- rhombohedral cesium germanium triiodide (R3m): r²SCAN electronic permittivity 6.82
- monoclinic Cl3 Cr1 Na1 (Cc), transition: Curie: PBE+U fit to orders, Monte Carlo Curie temperature by the fit to orders 71 K
- tetragonal Ba2 Br1 F2 I1 (P4mm): r²SCAN volume 27.8 Å³/atom
- cubic cesium silver antimony bromide: HSE06 computed band gap 1.56 eV [observed: band gap = 1.64 eV (double perovskite, indirect)]
- tetragonal Ag1 Cl5 Cs2 Cu1 (P4/mmm): r²SCAN formation energy -1.44 eV/atom
- tetragonal Ca1 Ge6 Ir2 U1 (P4mm): PBE formation energy -0.40 eV/atom
- CaFeF6 (P-1): r2SCAN+U volume 13.8 Å³/atom
- MnPtF6 (R-3): PBE density 5.16 g/cm³, energy above competing phases 20 meV/atom, cohesive energy 3.84 eV/atom [observed: density = 5.64 g/cm³ (LiSbF6 type, powder)]
- La3AgSnS7 (P63): HSE06 formation energy -1.69 eV/atom
- tetragonal Bi1 Mn1 Na1 (P4/nmm): r²SCAN largest atomic moment 4.27 μB, magnetisation 0.00 T, lead of parallel spins over the best other order -282 meV per magnetic atom [observed: ordered moment = 4.58 μB (PbFCl type, for Mn, extrapolated to 0 K)]
- monoclinic dysprosia (C2/m), gap: HSE06, wavelength: 589, thickness: 500: PBE with independent particles and HSE06's gap electronic permittivity by independent particles 4.02 [observed: Dy2O3 (phase not stated): electronic permittivity = 3.42 (optical-region permittivity, evaporated thin film, amorphous or polycrystalline)]
- U2Pt2AuSi (Cmcm): PBE formation energy -0.48 eV/atom
- Gd2CCl2 (P3m1): r2SCAN+rVV10 largest atomic moment 6.97 μB, magnetisation 0.00 T, lead of parallel spins over the best other order -2 meV per magnetic atom
- monoclinic Be1 Li1 N1 (P21/c): PBE formation energy -0.87 eV/atom
- tetragonal Cs2 K1 S4 Ta1 (I-42m): PBE magnetic moment 0.00 μB/atom
- Li2CrO3 (P21/m): r2SCAN+U volume 9.9 Å³/atom
- MoMn3B4 (Pm): r²SCAN magnetic moment 0.91 μB/atom
- trigonal Ba1 Ca1 N2 Sr1 (P3m1): r²SCAN formation energy -0.63 eV/atom
- hexagonal MnCoGe (P63/mmc), double counting: fixed, kelvin: 600: PBEsol+DMFT at 600 K with a fixed double counting magnetic ions' share of the states at the poorer edge of the gap by DMFT, taken as 0 if there is no gap or a wide band sets it 0.0 %
- cubic H3 Mn1 Na1 (Pm-3m): r²SCAN largest atomic moment 3.28 μB, magnetisation 0.99 T, size of the spin polarisation at Fermi level 53 %, lead of parallel spins over the best other order 42 meV per magnetic atom
- CrSi (P213), no spin: r²SCAN bulk modulus 221 GPa
- monoclinic Mn2 O4 Y1 (P2/m): r2SCAN+U volume 12.8 Å³/atom
- hexagonal B4 Sc1 V1 (P6/mmm): r²SCAN magnetic moment 0.00 μB/atom
- orthorhombic Ba4 Fe4 O9 (Pmmm): r2SCAN+U (remark: the magnetic order is undecided) magnetic moment 0.00 μB/atom
- rhombohedral Al1 Bi1 Mg2 O6 (R3): r²SCAN density 5.90 g/cm³, energy above competing phases 25 meV/atom, cohesive energy 4.98 eV/atom
- monoclinic In1 Li3 (C2/m): PBE magnetic moment 0.00 μB/atom
- As5N2S8Br5 (P1): r2SCAN+D4 volume 27.9 Å³/atom
- tetragonal N2 Sb1 U2 (I4/mmm): r²SCAN density 11.04 g/cm³, energy above competing phases -167 meV/atom, cohesive energy 6.10 eV/atom, states at Fermi level 0.47 per eV per atom [observed: density = 11.116 g/cm³ ((Na0.25Bi0.75)2O2Cl type, X-ray density)]
- Hf2BTe (P63/mmc): r²SCAN formation energy -0.86 eV/atom
- monoclinic Cr1 O4 Ti1 (P2/c): PBE formation energy -2.41 eV/atom
- trigonal Al1 Br1 Mg1 Se2 (P3m1): HSE06 computed least direct gap 2.73 eV
- monoclinic Al2 Be2 Se5 (P21): HSE06 computed least direct gap 4.01 eV